At the PET-MAD-S 1.6 (machine-learned potential) level, tetragonal Rb₂PbCdF₆ (P4/mmm) shows a Voigt–Reuss–Hill shear modulus of 17.93 GPa, an isotropic Young's modulus in the Voigt–Reuss–Hill (VRH) scheme of 48.05 GPa, an elastic constant C11 of 107.6 GPa, an elastic constant C12 of 19.95 GPa, an elastic constant C13 of 22.23 GPa and an elastic constant C33 of 105.5 GPa.

According to GGA-PBEsol, rhombohedral BaSnS₂ (R3̄m) (at the lattice parameters of PbSnS₂) has a Voigt–Reuss–Hill shear modulus of 28.54 GPa, an isotropic Young's modulus in the Voigt–Reuss–Hill (VRH) scheme of 77.30 GPa, an elastic constant C11 of 124.0 GPa, an elastic constant C12 of 51.26 GPa and an elastic constant C13 of 86.27 GPa.

At the DFT-LDA level, trigonal Al₂SeS (P3̄m1) shows a Voigt–Reuss–Hill shear modulus of 20.00 GPa, an isotropic Young's modulus in the Voigt–Reuss–Hill (VRH) scheme of 50.18 GPa, an elastic constant C11 of 108.1 GPa, an elastic constant C12 of 28.06 GPa and an elastic constant C13 of 10.72 GPa.

According to MACE-MPA-0 (machine-learned potential), CaMg5SnGeO2 (Amm2) has a Voigt–Reuss–Hill shear modulus of 41.38 GPa and an isotropic Young's modulus in the Voigt–Reuss–Hill (VRH) scheme of 102.9 GPa.

At the MACE-MPA-0 (machine-learned potential) level, NaLiNbO2 (P3m1) shows a Voigt–Reuss–Hill shear modulus of 31.92 GPa, an isotropic Young's modulus in the Voigt–Reuss–Hill (VRH) scheme of 84.35 GPa, an elastic constant C11 of 186.1 GPa, an elastic constant C12 of 69.16 GPa, an elastic constant C13 of 24.68 GPa and an elastic constant C33 of 126.1 GPa.

When unstrained InSe (hexagonal) is measured, the Debye temperature is 190 K. At the MACE-MPA-0 (machine-learned potential) level, orthorhombic indium monoselenide (Pnnm) (at the lattice parameters of InS) (remark: doubtful: it relaxed to a cell whose proportions differ from the given one's by over 8%) shows a Voigt–Reuss–Hill shear modulus of 14.82 GPa, an isotropic Young's modulus in the Voigt–Reuss–Hill (VRH) scheme of 40.37 GPa, a VRH Poisson's ratio of 0.362, an isotropic aggregate V_P of 3.257 km/s, an aggregate shear-wave velocity V_S of 1.515 km/s and a Debye temperature from elastic constants of 173.9 K.

At the PBE+D3(BJ) level, AlB3N3P (Pmm2) shows a Voigt–Reuss–Hill shear modulus of 61.23 GPa, an isotropic Young's modulus in the Voigt–Reuss–Hill (VRH) scheme of 153.4 GPa and a VRH Poisson's ratio of 0.253.

At the GGA-PBEsol level, rhombohedral magnesium metagermanate (R32) shows a Voigt–Reuss–Hill shear modulus of 103.0 GPa, an isotropic Young's modulus in the Voigt–Reuss–Hill (VRH) scheme of 260.6 GPa, an elastic constant C11 of 323.2 GPa, an elastic constant C12 of 130.8 GPa and an elastic constant C13 of 101.3 GPa.

Experimentally, SnS (Pnma) has a shear modulus of 14.5 GPa (ultrasonic pulse echo), a Young's modulus of 39.6 GPa (ultrasonic pulse echo) and a Poisson's ratio of 0.37 (ultrasonic pulse echo). According to PET-OMAD-S (machine-learned potential), rock salt tin monosulfide has a Voigt–Reuss–Hill shear modulus of 25.06 GPa, an isotropic Young's modulus in the Voigt–Reuss–Hill (VRH) scheme of 66.22 GPa, an elastic constant C11 of 149.5 GPa, an elastic constant C12 of 17.88 GPa, an elastic constant C44 of 11.36 GPa and a VRH Poisson's ratio of 0.321.

According to GGA-PBEsol, trigonal MgZnO₂ (P3m1) has a Voigt–Reuss–Hill shear modulus of 43.16 GPa, an isotropic Young's modulus in the Voigt–Reuss–Hill (VRH) scheme of 116.8 GPa and a relative energy vs. the Pmm2 polymorph of -19.59 meV/atom.

At the GGA-PBE level, trigonal In₃AlGa₂P₃As₃ (P31c) shows a Voigt–Reuss–Hill shear modulus of 31.45 GPa, an isotropic Young's modulus in the Voigt–Reuss–Hill (VRH) scheme of 79.55 GPa, a max. Γ phonon freq. (computed cell) of 352.6 cm^-1 and an E − E(P31m order, 67% unlike pairs) of -0.069 meV/atom.

At the SevenNet-0 (machine-learned potential) level, tetragonal Mn₆FeNi₇ (P4/mmm) (remark: doubtful: it relaxed to a cell whose proportions differ from the given one's by over 8%) shows a Voigt–Reuss–Hill shear modulus of 30.61 GPa, an isotropic Young's modulus in the Voigt–Reuss–Hill (VRH) scheme of 85.49 GPa, an elastic constant C11 of 154.6 GPa, an elastic constant C12 of 123.0 GPa, an elastic constant C13 of 133.3 GPa and an elastic constant C33 of 147.9 GPa.

At the MACE-MPA-0 (machine-learned potential) level, Ba2SbTaO6 (P4/mmm) shows a Voigt–Reuss–Hill shear modulus of 54.37 GPa, an isotropic Young's modulus in the Voigt–Reuss–Hill (VRH) scheme of 140.2 GPa, an elastic constant C11 of 220.2 GPa, an elastic constant C12 of 62.06 GPa, an elastic constant C13 of 67.96 GPa and an elastic constant C33 of 167.4 GPa.

According to GFN1-xTB (tight binding), trigonal Sn₅Si₃ (P3m1) has a Voigt–Reuss–Hill shear modulus of 18.09 GPa, an isotropic Young's modulus in the Voigt–Reuss–Hill (VRH) scheme of 49.00 GPa, an elastic constant C11 of 74.63 GPa, an elastic constant C12 of 37.89 GPa, an elastic constant C13 of 44.27 GPa and an elastic constant C33 of 114.9 GPa.

At the DFT-LDA level, Mg3ZnO4 (Pm-3m) shows a Voigt–Reuss–Hill shear modulus of 121.1 GPa, an isotropic Young's modulus in the Voigt–Reuss–Hill (VRH) scheme of 292.7 GPa, a relative energy vs. the P4/mmm polymorph of -2.14 meV/atom, a VRH Poisson's ratio of 0.209 and an isotropic aggregate V_P of 8.494 km/s.

Experiment gives unstrained GaP (zincblende, F-43m) a shear modulus of 58 GPa (isotropic polycrystal average) and a Young's modulus of 142.9 GPa (isotropic polycrystal average). At the LAK level, GaP (F-43m) (on the lattice of InP) shows a Voigt–Reuss–Hill shear modulus of 37.88 GPa, an isotropic Young's modulus in the Voigt–Reuss–Hill (VRH) scheme of 76.84 GPa, an elastic constant C11 of 77.69 GPa, an elastic constant C12 of 0.72 GPa and an elastic constant C44 of 37.47 GPa.